Simulation summary

- CoSi (space group P213), freestanding 0.88 nm thick membrane with (100) surface orientation, made, thickness: 16 atomic layers, termination on both faces: Co/Si cut 0.87 Å above the next Co/Si layer, temperature: 300 K, current direction: less conductive in-plane <100>: PBEsol + non-self-consistent spin-orbit coupling on rescaled r2SCAN geometries (remark: not checked against measurements; functionals differ widely on its moments) ballistic conductance per width 4.42 G₀/nm, ballistic conductance per cross-sectional area 0.390 ×10¹⁵ S/m², ratio to the bulk's ballistic conductance per area 5.25, ratio to the bulk's conductivity (at the same constant relaxation time) 4.07
- amorphous Ga-Zn oxide (Ga:Zn = 2:1), O atom (bonded to 2 Ga and 1 Zn; to 3 Ga and 1 Zn without the defect; 1.91 Å from the defect) at an O vacancy (charge +2; the missing O was bonded to 1 Ga and 2 Zn; nearest metals Ga at 1.9 Å, Zn at 2.9 Å, Ga at 2.9 Å, Zn at 3.0 Å and Zn at 3.1 Å): HSE06 on r2SCAN geometries (remark: such values missed their lab check; a learned potential made the glass) quadrupole coupling C_Q of ¹⁷O 4.09 MHz